Computed values

Crystal & Space group & Functional & Result \\
\hline
LaMgPd2Al & P4/nmm & r2SCAN & number of 3p electrons per aluminum atom in filled states 2.1; Al 3p-band center vs. E_F (occupied states) -2.62 eV \\
TiMoP2 & Imm2 & r2SCAN & number of 3d electrons per titanium atom in filled states 3.0; Ti 3d-band center vs. E_F (occupied states) -2.31 eV; number of 4d electrons per molybdenum atom in filled states 5.4; Mo 4d-band center vs. E_F (occupied states) -2.97 eV; number of 3p electrons per phosphorus atom in filled states 3.6; P 3p-band center vs. E_F (occupied states) -4.02 eV \\
ZrInSn2 & P4/mmm & r2SCAN & number of 5s electrons per tin atom in filled states 1.4; Sn 5s-band center vs. E_F (occupied states) -7.13 eV; number of 5p electrons per tin atom in filled states 2.6; Sn 5p-band center vs. E_F (occupied states) -2.97 eV \\
BaAg2GeS4 & I-42m & r2SCAN & number of 4d electrons per silver atom in filled states 9.8; occupied Ag 4d band centre relative to the VBM -3.80 eV; number of 5p electrons per barium atom in filled states 6.0; occupied Ba 5p band centre relative to the VBM -13.23 eV; number of 4s electrons per germanium atom in filled states 1.2; occupied Ge 4s band centre relative to the VBM -11.06 eV \\
Ba2Ca3InAl5 & P-6m2 & r2SCAN & number of 3p electrons per aluminum atom in filled states 2.6; Al 3p-band center vs. E_F (occupied states) -2.49 eV \\
PbTh(AsO4)2 & C2/m & r2SCAN & number of 2p electrons per oxygen atom in filled states 4.9; occupied O 2p band centre relative to the VBM -2.27 eV \\
Y2ScZnC & P4/mmm & r2SCAN & number of 2p electrons per carbon atom in filled states 3.5; C 2p-band center vs. E_F (occupied states) -1.98 eV \\
Cu2Au13 & P-1 & r2SCAN & number of 3d electrons per copper atom in filled states 9.8; Cu 3d-band center vs. E_F (occupied states) -2.27 eV; number of 5d electrons per gold atom in filled states 9.8; Au 5d-band center vs. E_F (occupied states) -4.39 eV \\
Zr5PdBi3 & P63/mcm & r2SCAN & number of 6p electrons per bismuth atom in filled states 3.5; Bi 6p-band center vs. E_F (occupied states) -3.58 eV \\
Na2PdF4 & P21/c & r2SCAN & number of 4d electrons per palladium atom in filled states 8.4; occupied Pd 4d band centre relative to the VBM -1.69 eV; number of 2p electrons per fluorine atom in filled states 5.7; occupied F 2p band centre relative to the VBM -4.37 eV \\
Fe2As3Se & Pm & r2SCAN & number of 4p electrons per selenium atom in filled states 4.2; Se 4p-band center vs. E_F (occupied states) -4.39 eV \\
IrPtZn2 & P4/mmm & r2SCAN & number of 5d electrons per iridium atom in filled states 8.5; Ir 5d-band center vs. E_F (occupied states) -2.33 eV; number of 5d electrons per platinum atom in filled states 9.3; Pt 5d-band center vs. E_F (occupied states) -3.29 eV; number of 3d electrons per zinc atom in filled states 10; Zn 3d-band center vs. E_F (occupied states) -7.05 eV \\
C14H15Br2NO & P-1 & r2SCAN+rVV10 & number of 2p electrons per carbon atom in filled states 2.8; occupied C 2p band centre relative to the VBM -4.81 eV; number of 1s electrons per hydrogen atom in filled states 0.7; occupied H 1s band centre relative to the VBM -5.03 eV; number of 2p electrons per oxygen atom in filled states 4.7; occupied O 2p band centre relative to the VBM -2.72 eV \\
HfPtAl & P-62m & r2SCAN & number of 5d electrons per hafnium atom in filled states 2.9; Hf 5d-band center vs. E_F (occupied states) -2.69 eV; number of 5d electrons per platinum atom in filled states 8.9; Pt 5d-band center vs. E_F (occupied states) -4.35 eV; number of 3p electrons per aluminum atom in filled states 2.4; Al 3p-band center vs. E_F (occupied states) -3.51 eV \\
Mg9Si5 & R-3 & r2SCAN & number of 3p electrons per silicon atom in filled states 4.3; occupied Si 3p band centre relative to the VBM -2.53 eV \\
NiCoS4 & P2/m & r2SCAN+rVV10 & number of 3d electrons per nickel atom in filled states 8.5; Ni 3d-band center vs. E_F (occupied states) -2.89 eV; number of 3d electrons per cobalt atom in filled states 7.6; Co 3d-band center vs. E_F (occupied states) -1.93 eV; number of 3p electrons per sulfur atom in filled states 4.4; S 3p-band center vs. E_F (occupied states) -3.67 eV \\
Mn2Ti3Sn(PO4)6 & R3 & r2SCAN+U & number of 5p electrons per tin atom in filled states 0.9; occupied Sn 5p band centre relative to the VBM -8.54 eV; number of 3p electrons per phosphorus atom in filled states 1.0; occupied P 3p band centre relative to the VBM -7.78 eV; number of 2p electrons per oxygen atom in filled states 5.0; occupied O 2p band centre relative to the VBM -5.52 eV \\
CuTaO3F & P-1 & r2SCAN+U & number of 2p electrons per fluorine atom in filled states 5.6; occupied F 2p band centre relative to the VBM -3.65 eV \\
CaCrP2O7 & P-1 & r2SCAN+U & number of 3d electrons per chromium atom in filled states 4.4; occupied Cr 3d band centre relative to the VBM -1.49 eV; number of 3p electrons per phosphorus atom in filled states 1.0; occupied P 3p band centre relative to the VBM -7.42 eV; number of 2p electrons per oxygen atom in filled states 4.9; occupied O 2p band centre relative to the VBM -5.29 eV \\
Ti2V4As3N3 & C2/c & r2SCAN & number of 3d electrons per titanium atom in filled states 2.7; Ti 3d-band center vs. E_F (occupied states) -3.37 eV; number of 3d electrons per vanadium atom in filled states 3.8; V 3d-band center vs. E_F (occupied states) -2.68 eV; number of 4s electrons per arsenic atom in filled states 1.6; As 4s-band center vs. E_F (occupied states) -12.03 eV \\
Hf2Ni2Ir2ZnAl & P-4m2 & r2SCAN & number of 3d electrons per zinc atom in filled states 9.9; Zn 3d-band center vs. E_F (occupied states) -7.35 eV; number of 3p electrons per aluminum atom in filled states 2.4; Al 3p-band center vs. E_F (occupied states) -4.03 eV \\
CoSnF6·6H2O & P-1 & r2SCAN+U+rVV10 & number of 2p electrons per oxygen atom in filled states 5.1; occupied O 2p band centre relative to the VBM -4.67 eV; number of 1s electrons per hydrogen atom in filled states 0.3; occupied H 1s band centre relative to the VBM -7.85 eV; number of 2p electrons per fluorine atom in filled states 5.6; occupied F 2p band centre relative to the VBM -4.38 eV \\
Na2Be2F7 & C2/m & r2SCAN & number of 2p electrons per fluorine atom in filled states 5.6; occupied F 2p band centre relative to the VBM -1.66 eV \\
Bi4(BO3)4(O2) & P-1 & r2SCAN & number of 2p electrons per oxygen atom in filled states 4.8; occupied O 2p band centre relative to the VBM -3.40 eV \\